Computed values

DFT (LDA) gives a 6-layer stack of MoS2 in AbA BcB AbA BcB CaC AbA stacking (sites lettered from the bottom, anions in capitals) (remark: not checked against measurements) an energy of the valence band top measured from the vacuum level above of -5.534 eV and a conduction band edge Ec relative to the vacuum level on the upper side of -4.800 eV. harmonic transition-state theory on optB88-vdW//rev-vdW-DF2 gives SiH₃Cl* → SiH₃* + Cl* on Si-terminated C54-TiSi₂(111) with preadsorbed C₆H₆ at 1.7 nm⁻² (cell cross-section 1.82 nm^2) (remark: the same calculation in rev-vdW-DF2 missed its lab check on clean surfaces' barriers; only an estimate, as no saddle converged) a log10 of the reverse rate coefficient in s⁻¹ per surface site at 300 °C, for unit coverages of the reacting species of 8.3 and a log10 γ (reaction probability per gas-phase collision with the surface, no blocking by the layer, 300 °C) of -1.1. r2SCAN+rVV10 gives Si(OEt)4 adsorbed on GaN(0001), with OH on three in four of the top Ga atoms and H2O on the rest (coverage 0.95 × 10¹⁴ cm⁻², molecular state) (remark: not checked against measurements; the slab has an unscreened polarization field; the surface is metastable, as it has a lower form) an adsorption energy, negative when adsorption is favourable of -1.08 eV. r2SCAN with HSE06 band edges gives a cerium atom occupying a zirconium lattice site (Ce_{Zr}) in ordered Hf₀.₅Zr₀.₅O₂ (Cmmm, no. 65) (remark: a further charge may be stable; not checked against measurements) a highest stable charge state of 0.00 e and a lowest stable charge state of -1 e. DFT-HSE06 predicts that S on N's site in wurtzite AlN (P63mc) (charge 0, spin 1/2, about Cs symmetry, nucleus: N with 4 Al at 1.86 to 1.90 Å, 1.88 Å from the atom with the most spin, mean of 2 alike) has an a_iso(¹⁴N) of 36.8 MHz, an axial part b of the ¹⁴N hyperfine interaction (A∥ = a_iso + 2b) of 2.19 MHz, a CQ(¹⁴N) of -0.45 MHz, a η of 0.10, a Voronoi spin population of the atom of 0.058 electrons and a Ns↑ − Ns↓ in the atom's PAW sphere of 0.012 electrons. HSE06 on r2SCAN geometries predicts that a Ga atom (bonded to 4 O; 3.60 Å from the defect) at an O vacancy with one H 4.8 Å away (charge -1; as H on metal; the missing O was bonded to 1 In and 2 Zn; the metals nearest to the vacant site are In at 1.4 Å, Zn at 2.0 Å, Zn at 2.5 Å, Zn at 3.1 Å and Zn at 3.3 Å) in non-crystalline In–Ga–Zn oxide with [In]:[Ga]:[Zn] = 1:1:2 (remark: such values missed their lab check; a learned potential made the glass; metals trap two of the electrons, and in HSE06 such forms are almost never as stable as charge +1) has a gallium-71 quadrupolar coupling C_Q of 28.3 MHz. r2SCAN+rVV10 gives cleavage on the (0001) plane of hexagonal GaSe (P6₃/mmc, no. 194) (Se-terminated on both sides, β-GaS-type lattice, cut where adjacent atomic planes are 3.31 Å apart) (remark: on a k-mesh that may miss the band edges) a calculated Eg with the two halves rigidly pulled apart by 0.15 Å of 1.47 eV, a calculated Eg with the two halves rigidly pulled apart by 0.3 Å of 1.52 eV, a calculated Eg with the two halves rigidly pulled apart by 0.45 Å of 1.58 eV, a calculated Eg with the two halves rigidly pulled apart by 0.6 Å of 1.62 eV, a calculated Eg with the two halves rigidly pulled apart by 0.8 Å of 1.68 eV and a calculated Eg with the two halves rigidly pulled apart by 1.05 Å of 1.74 eV. LC-ωPBE-D3(BJ)/SMD//B3LYP-D4 with no outer waters predicts that aqueous [WO₂F₃(H₂O)]⁻ + H⁺ + e⁻ → [WOF₃(OH)(H₂O)]⁻ (remark: the same calculation in ωB97M-V/SMD missed its lab check; the method's mean absolute error on like measurements is 0.44 V) has a standard redox potential (vs. SHE) of -0.34 V. r2SCAN+rVV10 predicts that wurtzite AlN with Sr on 8.33% of the cation sites and Ge on 8.33% of the cation sites (stress-free, one quasi-random Al40Sr4Ge4N48 cell, uniform polarization reversal through the layered hexagonal structure) (remark: this method missed its lab check; real films switch at far lower fields) has an ideal coercive field from the steepest point of the switching energy profile, forward of 37.6 MV/cm and an intrinsic coercive field for backward switching, from the steepest slope of the energy path of 37.5 MV/cm. G0W0@ωB97X-D3(BJ)//ωB97X-D3(BJ) gives gaseous SnH2Et2 (name: diethyldihydridotin) a binding energy of occupied level 1, counted from the highest, with levels of like energy grouped of 9.7 eV. HISS gives a vacancy on the Ga site near the interface of Si₃N₄ on both polar surfaces of Al₀.₂₅Ga₀.₇₅N (site 3.2 Å inside Al₀.₂₅Ga₀.₇₅N from interface 1, where the metal face (0001) of Al₀.₂₅Ga₀.₇₅N meets Si₃N₄, with 4 N nearest neighbours) (remark: one site in one model; the defect moves or rebonds away from this site; the same calculation in HSE06 missed its lab check) a (+4/+3) charge transition level above the VBM of Al₀.₂₅Ga₀.₇₅N of 0.61 eV and a (+3/0) charge transition level above the VBM of Al₀.₂₅Ga₀.₇₅N of 1.21 eV. ωB97X-D3(BJ) predicts that the transition state of the gas-phase protolysis Ti(OH)2I2 + H2O → Ti(OH)3I + HI (singlet path) has an interatomic distance R(Ti-I) of the cleaving bond of 3.64 angstrom, a Ti–I Mayer BO (bond being broken) of 0.16, an interatomic distance R(H-O) of the cleaving bond of 1.29 angstrom, a H–O Mayer BO (bond being broken) of 0.33, a d(Ti–O) of the forming bond of 1.91 angstrom and a Ti–O Mayer bond order (forming bond) of 0.74.